DFT results

According to PET-OMAD-S (machine-learned potential), a neutral vacancy on the O sublattice (site 3 of 12) in triclinic molybdenum oxide MoO3 [P1] (Mo-rich environment, 32 atoms per supercell) has a defect formation enthalpy ΔHf of 0.57 eV.
According to PET-MAD-S 1.6 (machine-learned potential), monoclinic Ba2CPNBr2 [Cm] (remark: doubtful: it relaxed to a cell whose proportions differ from the given one's by over 8%) has a cell volume per atom of 31.0 Å3/atom.
According to hybrid DFT (HSE06), S substituting for Br (site 2 of 2) in FeZrBr6 [C2/m] (1 in 24) has a calculated highest occupied to lowest unoccupied eigenvalue gap of 1.281 eV and a net spin magnetisation per cell of 1 μ_B.
At the DFT (LDA) level, a neutral Si-on-Ga antisite in V5Ga2Si [Fmmm] (32-atom cell, from the pure elements) (remark: doubtful: it includes the strain energy of another functional's geometry) shows a defect formation enthalpy ΔHf of -1.13 eV.
At the hybrid DFT (HSE06) level, Ta on the Mg site in calcium titanate-type Al2MgO4 (1 out of 10) shows a lattice constant a of 2.802 Å, a lattice parameter b of 9.198 Å, a length of lattice vector c of 9.345 Å, an average distance from the dopant site to its 6 nearest neighbors of 2.208 Å and a relative change in volume per atom of 1.358 %.
According to optB88-vdW, orthorhombic mercury zinc sulfide Hg2ZnS3 [Cmc21] has a calculated band gap of 0.22 eV.
At the SOGGA level, the (110) surface of SrNiIn4 [Cmcm] (4.3 Å film) (remark: doubtful: it includes the strain energy of another functional's geometry) shows a surface energy γ of 0.96 J/m^2.
According to DFT-PBEsol, Ge substituting for C in Nb2AuC [P63/mmc] (1 in 8) has an average DOS within approximately ±0.4 eV of the Fermi level of 0.601 states/eV per atom.
At the DFT-PBEsol level, tetragonal Hf2ZrIn4 intermetallic [P4/mbm] shows an average DOS within approximately ±0.4 eV of the Fermi level of 0.692 states/eV per atom and a mixing enthalpy with respect to P4/mbm Hf3In4 and P4/mbm Zr3In4 of 14.41 meV atom⁻¹.
According to DFT (LDA), the (11-20) surface of Ti2CoAl [R3m] (8.5 Å film) (remark: doubtful: it includes the strain energy of another functional's geometry) has a surface energy γ of 1.93 J/m^2.
According to DFT-PBEsol, orthorhombic rubidium scandium gallium fluoride RbScGaF7 [Amm2] has an εs of 10.4.
At the mTASK level, a neutral vacancy on the Al sublattice in cubic PuAl3 intermetallic [Pm-3m] (simulation box of 32 atoms) (remark: not the ground state) shows an average DOS within approximately ±0.4 eV of the Fermi level of 0.880 states/eV per atom, a spin polarisation in the vicinity of the Fermi level of 59.06 %, a net spin magnetisation per cell of 45.46 μ_B and a largest local spin magnetic moment μ_spin of 5.324 μ_B.
According to DFT (r2SCAN), the (101) face of Z phase (CrNbN) (8.3 Å thick) has a surface energy γ of 3.69 J/m^2.
At the DFT-PBEsol level, the (001) surface of LaIrIn2 [Cmcm] (16.3 Å film) shows an average DOS within approximately ±0.2 eV of the Fermi level of 0.581 states/eV per atom.
According to BEEF-vdW, Sb substituting for Si (9-fold site) in NbMoSi [P31m] (1 in 9) has an average DOS within approximately ±0.4 eV of the Fermi level of 0.429 states/eV per atom.
At the DFT-PBEsol level, B on the C site (next to 2 Hf and 4 V) in tetragonal hafnium vanadium carbide Hf2VC3 [I4/mmm] (1 out of 15) shows an average DOS within approximately ±0.4 eV of the Fermi level of 0.345 states/eV per atom.
According to DFT (r2SCAN), a neutral Au-on-Mg antisite in tetragonal Mg4AuCu intermetallic [I422] (simulation box of 48 atoms) has an average outward displacement of the defect's nearest neighbors of -0.037 Å and a maximum host-atom displacement of 0.206 Å.
At the hybrid DFT (HSE06) level, a (110) film of Ti3Fe2Pd (about 8 Å thick (on the ordered crystal's own axes), with Co for the outermost Fe) shows a calculated band gap of 0.00 eV.
At the BEEF-vdW level, the (100) face of tetragonal zirconium tantalum nitride ZrTa2N [P4/nmm] (8.2 Å thick) shows a WF of 3.75 eV.
According to PET-OMat-S (machine-learned potential), orthorhombic BaMgAg intermetallic [Fmmm] has a cell volume per atom of 31.6 Å3/atom.
According to rev-vdW-DF2, a sheet of hexagonal platinum sulfide PtS2 [P63mc] (1-layer) has an electron affinity χ of 4.79 eV.
At the vdW-DF2 level, a sheet of CoSb2O3Br2 [P-1] (2 layers) (remark: not the ground state) shows a magnetization M of 0.38 μ_B/atom.
At the DFT-PBEsol level, tetragonal VMnGa intermetallic [I4mm] shows a heat of formation of -0.26 eV per atom.
At the DFT (r2SCAN) level, the (100) face of orthorhombic cesium telluride Cs2Te3 [Immm] (6.6 Å thick) shows a surface energy γ of 0.40 J/m^2.
According to DFT (r2SCAN), the (0001) face of hexagonal Mg2RuIn intermetallic [P63/mmc] (4.2 Å thick) (remark: doubtful) has an average DOS within approximately ±0.2 eV of the Fermi level of 0.753 states/eV per atom.
According to DFT (r2SCAN), Sn on the S site (4-fold site) in trigonal silver aluminum sulfide AgAlS2 [P3m1] (1 out of 18) has a lattice constant a of 3.541 Å, a length of lattice vector c of 6.983 Å, an average distance from the dopant site to its 4 nearest neighbors of 2.722 Å and a relative change in volume per atom of 3.318 %.
At the DFT-PBEsol level, Mg on the Zn site in tetragonal PtAu2Zn intermetallic [P4mm] (1 out of 8) shows an average DOS within approximately ±0.4 eV of the Fermi level of 0.310 states/eV per atom.
According to PET-OMat-S (machine-learned potential), triclinic ordered PbSn2ZnSe0.5S3.5 [P1] has a heat of formation of -0.52 eV per atom.
At the MGGAC level, the (100) face of tetragonal calcium palladium hydride Ca2PdH4 [I4/mmm] (7.0 Å thick) (remark: doubtful: the gap is so narrow that the bands may be crossed or inverted) shows a calculated Eg (direct) of 0.134 eV.
According to hybrid DFT (HSE06), the (11-20) face of trigonal SnCaTeO6 [P312] (10.6 Å thick) has an electron affinity χ of 4.74 eV.
According to DFT-PBEsol, a neutral vacancy on the Sb sublattice (site 5 of 5) in trigonal Ga5InAsSb5 [P3m1] (simulation box of 36 atoms) (remark: doubtful: the moment doesn't fit the electron count, so bands are partly filled on this k-mesh) has a net spin magnetisation per cell of 0.554 μ_B and a largest local spin magnetic moment μ_spin of 0.054 μ_B.
According to hybrid DFT (HSE06), the neutral C interstitial in tetragonal barium tantalum oxide Ba3Ta2O7 [I4/mmm] (simulation box of 24 atoms) has an average DOS within approximately ±0.4 eV of the Fermi level of 0.165 states/eV per atom.